Computed values

Nb-O bond breaking by HF(aq) plus H3O⁺(aq) in Nb2O5 modeled as a NbO(OH)2-ONbO(OH)2 cluster, with 3 extra waters treated explicitly, 1 mol L⁻¹ preassembled etchant, metal first coordinates the incoming group by ωB97M-V/SMD//B3LYP-D4 (remark: this method missed its lab check; the metal has fewer neighbors than in many solids, so may react far more easily than its film; the metal may hold too few waters; ωB97M-V's barriers on metals are below measured ones; forms with a further bridge, which can be much lower, were left out) -> activation free energy at 25 °C (largest rise from the reactants or any earlier minimum) 38.8 kJ/mol, log10 k (Eyring, per bond, k in s⁻¹, 25 °C, 1 M preassociated etchant) 6.0
gaseous ZrCl4(NHMe2), name: tetrachloro(dimethylamine)zirconium by G0W0@ωB97X-D3(BJ)//ωB97X-D3(BJ) (remark: not checked against measurements) -> EB of occupied level 19 (numbered from the HOMO, degenerate levels grouped) 38.5 eV
6-atom W cluster on hydroxylated monoclinic HfO2(-111), with 2.3 terminal OH and 2.3 bridging OH per nm², lowest in energy among the heaped or upright isomers by r2SCAN+rVV10 (remark: a lower structure may have been missed) -> d_min(W-W) in the cluster 2.32 Å, d_min(O_surf) 2.08 Å, qB(cluster) 0.96 e, Hirshfeld-partitioned net spin moment on the supported cluster 1.3 μB, adhesion energy relative to the free cluster frozen in its supported geometry (positive = bound) 8.02 eV
SiH3N(CH3)2 on Si-terminated Mo3Si(110) with 5.9 I atoms per nm² preadsorbed, cell cross-section 1.35 nm^2 by rev-vdW-DF2 -> net QTAIM charge on the adsorbate 0.02 e, adsorbate-induced work function change -0.20 eV, upper end of the adsorbate's harmonic vibrational spectrum 3000 cm⁻¹
amorphous indium-zinc oxide (2:1 In:Zn), In atom (bonded to 6 O; 3.75 Å from the defect) at an O vacancy holding one H (charge +1; as H on metal; the missing O was bonded to 2 In and 1 Zn; nearest metals Zn at 1.8 Å, In at 2.1 Å, In at 2.6 Å, In at 3.7 Å and Zn at 3.8 Å) by r2SCAN (remark: not checked against measurements; a learned potential made the glass; includes a lasting rearrangement of the glass; without the cell's charged background, about 0.2 eV higher per unit of positive charge; with the core hole its sign may differ) -> ΔEB(In 1s, initial state) with respect to the pristine-film In average 0.24 eV, In 1s binding energy shift without final-state effects, relative to the same atom in the absence of the defect 0.01 eV
cubic ZrC (zirconium carbide) [Fm-3m], tensile axis ∥ [110], all other σij = 0 by RPBE (remark: past the first instability in r2SCAN) -> true tensile stress at 15% strain 38.7 GPa, true tensile stress at 17.5% strain 42.0 GPa, true tensile stress at 20% strain 44.6 GPa, true tensile stress at 22.5% strain 46.5 GPa, true tensile stress at 25% strain 47.7 GPa, true tensile stress at 27.5% strain 48.3 GPa
diamond cubic silicon [Fd-3m], Te_Si, charge-neutral by r2SCAN (remark: rough, as its electronic state depends on the k-points; sensitive to a small gap between the defect's levels) -> on-site force constant of Te along the softest direction 7.8 eV/Å², Te self-force constant in the principal direction of intermediate stiffness 7.8 eV/Å², largest eigenvalue of the on-site force-constant matrix of Te 8.9 eV/Å²
sphalerite (zinc sulphide), (H_i–V_S) defect complex, charge +1, C2v symmetry, local vibrational mode: the 2nd highest of 3, a bend or wag of H across its bonds to Zn and Zn by HSE06 at r2SCAN's lattice -> harmonic vibrational frequency (64-site supercell, single k-point) 799 cm⁻¹
cubic RuSi (ruthenium monosilicide) [Pm-3m], Ir_Si, Δμi ≤ 0 and vacancy E_f ≥ 0 as the only bounds on the rich limits, no limits from other compounds by PBEsol on r2SCAN geometries (remark: not checked against measurements) -> dissolution energy of Ir from bulk Ir (Ru-rich) 2.20 eV, dissolution energy of Ir from bulk Ir (Si-rich) 3.12 eV
Co(Me-amd)2 adsorbed on Si-terminated CoSi2(111) precovered with 16.1 Si per nm², 1.49 nm² cell, Me-amd: N,N'-dimethylacetamidinate by RPBE//rev-vdW-DF2 (remark: the same calculation in rev-vdW-DF2 missed its lab check on clean surfaces) -> adsorption energy, with more negative values meaning stronger binding -1.56 eV, coverage-induced change in adsorption energy from the clean surface (positive if weaker) 0.23 eV
one adsorbed N atom on an Al(100) substrate by RPBE (remark: not checked against measurements) -> E_ads (vs. isolated atom, negative = bound) -5.806 eV
cubic NiAl (nickel monoaluminide) [Pm-3m], random distribution of Sb on the Al sublattice, mean over directions with stationary atoms, defect-to-lattice-site ratio 11.8:100, or 24% of the aluminum positions by PBEsol + Kubo-Greenwood (remark: a cell changed shape, which a film might not allow) -> residual resistivity ρ0 33.3 micro-ohm cm, ratio of residual resistivity ρ0 to defect content 2.8 μΩ cm per % of sites
(01-12) GaF3 with one additional GaF3 unit, ligand transfer F* + Hhfac → hfac* + HF, which hands hfac to the added Ga atom (originally bonded to 6 F), 2.01 nm^2 surface supercell by ωB97M-V//r2SCAN+rVV10 (remark: r2SCAN+rVV10 missed its lab check on barriers; a bond has opened before the start, over an unknown barrier; a lower path may exist; a surface atom is also pulled from its site; the barrier may be largely the molecule's release from another site) -> activation energy from the adsorbed state 0.80 eV, transition-state energy relative to the separated reactants -0.25 eV, reverse barrier from the adsorbed products 0.60 eV
In-Ga-Zn oxide (amorphous, 1:1:4 metal atomic ratio), O atom (bonded to 1 In and 3 Zn; 3.44 Å from the defect) at an O vacancy (charge 0; the missing O was bonded to 1 Ga and 2 Zn; nearest metals Ga at 1.5 Å, Zn at 1.7 Å, Zn at 2.2 Å, Zn at 3.1 Å and Zn at 3.2 Å) by r2SCAN (remark: not checked against measurements; a learned potential made the glass; with the core hole its sign may differ) -> ΔEB(O 1s, initial state) with respect to the pristine-film O average -0.60 eV, O 1s binding energy shift without final-state effects, relative to the same atom in the absence of the defect 0.01 eV
decomposition of chemisorbed or physisorbed PF3 to surface-bound PF2 and F on Al/Ru-terminated RuAl(110) by harmonic transition-state theory on RPBE//rev-vdW-DF2 -> log10(kf/s⁻¹) at 200 °C 5.2, log10(kf/s⁻¹) at 300 °C 6.6, log10(kf/s⁻¹) at 400 °C 7.6, lg(k_rev/s⁻¹) at 300 °C, site-normalised, unit coverages 3.7, log10 of the reactive uptake coefficient per gas-surface collision at T = 300 °C 0.0
amorphous In-Ga oxide (In:Ga = 3:1), O atom (bonded to 4 In; 3.80 Å from the defect) at an O vacancy (charge 0; the missing O was bonded to 4 In; nearest metals In at 1.7 Å, In at 2.2 Å, In at 2.4 Å, In at 2.8 Å and In at 3.3 Å) by r2SCAN (remark: such values missed their lab check; a learned potential made the glass; it may ionize in a larger cell) -> NQCC C_Q for ¹⁷O -2.67 MHz, quadrupolar asymmetry parameter ηQ 0.69
Rh(acac)(cod) adsorbed on Rh(111) precovered with 5.1 O per nm², 1.57 nm² cell, acac: acetylacetonate, cod: 1,5-cyclooctadiene by rev-vdW-DF2 (remark: this method missed its lab check on clean surfaces) -> adsorption energy, with more negative values meaning stronger binding -1.88 eV, coverage-induced change in adsorption energy from the clean surface (positive if weaker) 0.81 eV
β-gallium(III) oxide, Re_Ga, Ga sublattice position coordinated by 4 O atoms, mean separation 1.84 Å, total spin magnetization 0 μB (charge state +4), 1 μB (charge state +3), metastable state of the +3 defect by HSE06 (remark: such values missed their lab check) -> Franck–Condon shift dFC in charge state +4, from the geometry of charge state +3 1.32 eV, Franck–Condon shift dFC in charge state +3, from the geometry of charge state +4 1.64 eV
orthorhombic IrSi (iridium monosilicide) [Pnma], suspended (001)-oriented film, 1.88 nm in thickness,, 24-atomic-layer slab, Si-terminated on both sides, unrelaxed spacing of 0.89 Å to the subsurface Ir layer by r2SCAN -> relaxed interlayer spacing d_1,2 (layers numbered from the top) 0.787 Å, relaxed interlayer spacing d_2,3 (layers numbered from the top) 0.441 Å, relaxed interlayer spacing d_3,4 (layers numbered from the top) 0.948 Å
α-cristobalite SiO2(101) surface with 4.9 single silanol groups per nm², band of the O-H stretch of OH bonded to Hf and Si (one mode per cell) at the reacting site before the step O-Hf(OMe)3* + H2S → O-Hf(OMe)2(SH)* + MeOH (earlier: Hf(OMe)4 monomer binds at O-H and loses OMe as MeOH), supercell cross-section 1.6 nm² by PBEsol (remark: not checked against measurements; rough, from few k-points) -> integrated IR absorption intensity per cell, summed over both in-plane polarisations 190 km/mol
amorphous InGaZn4O7 with an amorphous HfO2 overlayer, Hf atom (bonded to 6 O at 2.01 to 2.28 Å; 2.1 Å from the defect's centre; 3.8 Å into the amorphous HfO2 from the interface) at an O vacancy (charge 0; 3.1 Å into the amorphous HfO2 from the interface) in a stack by r2SCAN ΔSCF on HSE06 geometries (remark: atoms' shifts narrowly missed their lab check; one small model of the interface; includes a wider rearrangement of the stack; the frozen core made Hf's shifts 21% too large in test molecules) -> EB(Hf 4f, with defect) − EB(Hf 4f, same atom without defect) -0.79 eV
amorphous InGaZn4O7 with an amorphous Al2O3 overlayer, O atom (bonded to 1 H at 0.97 Å, 2 Al at 1.90 to 1.92 Å and 1 Zn at 2.22 Å; bonded to the added H; 0.4 Å into the amorphous Al2O3 from the interface) at N on O's site with added H (charge +5; spin moment 1 μB; 1.1 Å into the amorphous InGaZn4O7 from the interface) in a stack by PBEsol ΔSCF on HSE06 geometries (remark: atoms' shifts narrowly missed their lab check; one small model of the interface; the mean of any spin-split line; includes a wider rearrangement of the stack; atoms move off their sites) -> EB(O 1s, with defect) − EB(O 1s, same atom without defect) 2.48 eV
atomic H adsorbed on Ni/Si-terminated NiSi(111) precovered with 2.6 H per nm², cell cross-section 1.16 nm^2 by rev-vdW-DF2 -> d_min(H–Si), adsorbate H to surface Si 1.51 Å
amorphous In-Zn oxide (In:Zn = 5:1), O atom (bonded to 3 In; 2.88 Å from the defect) at interstitial H (charge -1; as a hydroxyl; nearest metals In at 2.7 Å, In at 2.7 Å, In at 2.9 Å, In at 3.3 Å and In at 3.3 Å) by HSE06 on r2SCAN geometries (remark: such values missed their lab check; a learned potential made the glass; metals trap two of the electrons, and in HSE06 such forms are almost never as stable as charge +1; includes a lasting rearrangement of the glass) -> NQCC C_Q for ¹⁷O 3.58 MHz
t-phase HfO2 (space group P42/nmc) with 12.5 cation% Y and 6.25 cation% Mo, σ = 0, single SQS configuration, Hf26Y4Mo2O64 by PBEsol (remark: the same calculation in r2SCAN+rVV10 missed its lab check; the tetragonal cell is distorted, and is tetragonal only on average) -> energy relative to the polar orthorhombic Pca2_1 phase -3.9 meV per formula unit
(Sr, Hf)-codoped w-AlN with Sr on 12.5% and Hf on 12.5% of cation sites, fully relaxed, single Al36Sr6Hf6N48 SQS, single domain by r2SCAN (remark: the same calculation in r2SCAN+rVV10 missed its lab check) -> d33 7.6 pm/V, d31 -3.4 pm/V, d15 -3.9 pm/V, piezoelectric strain coefficient d33,f of a laterally clamped film, along c 4.88 pm/V
molybdenum interstitial in amorphous TeO2, charge state +5, EF at midgap, averaged over the lowest-energy site of each cell by PBEsol on r2SCAN geometries (remark: not checked against measurements; a learned potential made the glass) -> solution energy relative to bulk Mo -0.71 eV, insertion energy relative to an isolated Mo atom -7.83 eV
monoclinic (P21/c) HfO2 with Y on 6.25% of the cation sites and V on 6.25% of the cation sites, stress-free, one quasi-random Hf28Y2V2O64 cell by HSE06 on r2SCAN+rVV10 geometries (remark: not checked against measurements) -> calculated Eg (counting any defect levels) 3.18 eV
single Pd atom adsorbed on monolayer MoSe2 by r2SCAN+rVV10 -> d_min(adatom–Se) at the saddle point of the lowest-energy hopping path 2.43 Å, hTS of the easiest hop (zero at the clean surface's outermost atom) 1.74 Å, Bader partial charge at the lowest-barrier hop's transition state 0.09 e, magnitude of the adatom's Hirshfeld spin moment at the transition state of the lowest-barrier hop 0.00 μB
bare Ge(100), with buckled dimers (p(2×2)), C atom (in CH3Al; bonded to 3 H and Al) of the adsorbed product of the step AlMe2* → AlMe* + Me* (earlier: AlMe3 monomer dissociates at its bond to Me), coverage 0.78 per nm² by HSE06 ΔSCF on r2SCAN+rVV10 geometries (remark: not checked against measurements; the product may have lower forms) -> C 1s core-level shift with respect to C bound to 3 H and Al in gaseous TMA -1.25 eV
2H-tungsten diselenide [P63/mmc], (H_i–O_Se) defect complex, 2H stacking, experimental cell dimensions, defect charge +1, trigonal C3v configuration by r2SCAN -> bond length r(O–H) in the defect centre 0.972 Å, total spin moment m_spin 0 μB
polar o-HfO2 co-doped on the cation sublattice with Sr (6.25%) and Ta (12.5%), σ = 0, single SQS configuration, Hf26Ta4Sr2O64 by r2SCAN (remark: not checked against measurements) -> a 5.269 Å, lattice parameter b 5.044 Å, unit-cell parameter c 5.103 Å